Simulation summary

compound, system, functional, remark, result
formation of cyclo[C(CHC)CH(O)CCHCHCH]* and H* from cyclo[C(CHC)CH(O)CHCHCHCH]* on the Ru(101̄5) facet, -, rev-vdW-DF2, -, "transition-state C–H bond length for the bond being broken 1.63 Å; magnitude of the imaginary vibrational wavenumber at the saddle point, slab kept rigid 923 1/cm; net Bader charge of the adsorbate at the transition state -1.46 e; ΔE_ZPE‡ for the forward reaction -0.14 eV"
the reaction cyclo[C(CH2CH3)(O)CHCHCHCH]* + O* → cyclo[C(CH2CH3)(O)CHCCHCH]* + OH* on Rh(211), -, rev-vdW-DF2, -, "transition-state C–H bond length for the bond being broken 1.42 Å; transition-state H–O distance for the bond being formed 1.20 Å; magnitude of the imaginary vibrational wavenumber at the saddle point, slab kept rigid 1332 1/cm; net Bader charge of the adsorbate at the transition state -1.24 e; ΔE_ZPE‡ for the forward reaction -0.16 eV"
formation of cyclo[CH₂CH₂CH₂CHCHCH]* and H* from cyclo[CH₂CH₂CH₂CH₂CHCH]* on the Mo(111) facet, -, rev-vdW-DF2, -, "transition-state C–H bond length for the bond being broken 1.49 Å; magnitude of the imaginary vibrational wavenumber at the saddle point, slab kept rigid 838 1/cm; net Bader charge of the adsorbate at the transition state -0.87 e; ΔE_ZPE‡ for the forward reaction -0.12 eV"
reaction Ir(cod)(Cp)* → Ir(cyclo[CCHCHCHCH])(cod)* + H* on Ir(111), "cod: 1,5-cyclooctadiene", rev-vdW-DF2, "the barrier may be too low, as DFT didn't follow the whole path", "transition-state C–H bond length for the bond being broken 1.34 Å; magnitude of the imaginary vibrational wavenumber at the saddle point, slab kept rigid 206 1/cm; net Bader charge of the adsorbate at the transition state 0.36 e; ΔE_ZPE‡ for the forward reaction -0.04 eV"